DFT results

With harmonic transition-state theory on RPBE//rev-vdW-DF2, we obtain for the reaction Rh(MeCp)(chd)* → Rh(MeCp)* + chd* on Rh(211) precovered with 7.9 O per nm² (1.78 nm² cell, chd: 1,3-cyclohexadiene) (remark: the barrier may be too high, as the path starts above the reactants' lowest state; the surface itself rearranges; the layer rearranges into a higher form than its reference, and a lower one may exist; may be too fast, as any rise to the separated fragments isn't counted) a log10 of the probability of reaction per impinging gas molecule at 300 °C, provided the layer does not block it of -35.3.
With PBEsol ΔSCF on r2SCAN+rVV10 geometries, we obtain for an O atom (bonded to C) of intact adsorbed CO on OH-terminated m-ZrO2(-111) (4.5 bridging OH nm⁻²) (coverage 0.75 per nm²) (remark: not checked against measurements; less sure, as electrons probably drifted into a level that the hole pulls down) an O 1s binding energy shift relative to O bonded to C in gas-phase CO of -2.64 eV.
With PBE0-D3(BJ)//ωB97X-D3(BJ), we obtain for the gas-phase ligand-exchange reaction HfI4 + GeH4 → HfHI3 + GeH3I (remark: not checked against measurements) an enthalpy change of the reaction at 298 K of 115.6 kJ mol⁻¹.
With rev-vdW-DF2, we obtain for a bilayer of α-In2Se3-type Al2Te3 (fourfold side down) sliding from AbBcA BcCaB to AbBcA CaAbC stacking (sites lettered from the bottom, anions in capitals) (remark: not checked against measurements) a lattice constant a (taken from the isolated layer and kept fixed) of 4.094 Å.
Calculations on Ir at the In position in ordered In0.125Al0.875N (space group Cm) (an ordered alloy, with the pure elements as reservoirs) with HSE06 (remark: a hybrid suits this metal reservoir poorly; not checked against measurements) yield a formation energy at the VBM for charge state -2 of 10.93 eV.
With LAK on r2SCAN geometries, we obtain for an O atom (bonded to 2 Ga and 1 Zn; to 2 Ga and 2 Zn without the defect; 3.40 Å from the defect) at interstitial H (charge -1; as H on metal; nearest metals Zn at 1.6 Å, Zn at 2.2 Å, Zn at 2.4 Å, Zn at 2.8 Å and Ga at 2.8 Å) in amorphous Ga-Zn oxide (Ga:Zn = 1:1) (remark: such values missed their lab check; a learned potential made the glass; usually not the lowest form at this charge; includes a lasting rearrangement of the glass) an oxygen-17 quadrupolar coupling C_Q of 4.09 MHz.
Calculations on the Si–N bond-breaking reaction with two HF in aqueous etching of SiCN, modeled by the Si(CH3)(OH)2-NHSiH3 cluster (3 further explicit waters, etchant at 1 mol/L, its parts already together, associative path) with ωB97M-V/SMD//B3LYP-D4 (remark: this method missed its lab check; the change with temperature is unreliable; ωB97M-V's Si-N barriers are far below those from measured etch rates) yield a ΔG‡ at 80 °C (maximum rise in G from the reactants or any prior minimum) of 49.6 kJ mol⁻¹ and a log₁₀(k_TST/s⁻¹) per bond (80 °C, [preassociated etchant] = 1 M) of 5.5.
With r2SCAN+rVV10, we obtain for the band of the bend of CH bonded to two C and Ru (mixed with the bend of CH bonded to two C and two Ru; the 2nd highest in wavenumber of 6 such; one mode per cell) at the reacting site before the step C5H5* → C5H4* + H* (earlier: Cp is adsorbed alone) on bare Ru(0001) (1.0 nm² cell) (remark: not checked against measurements) an integrated IR absorption intensity per cell, polarised along the surface normal of 0.0 km/mol.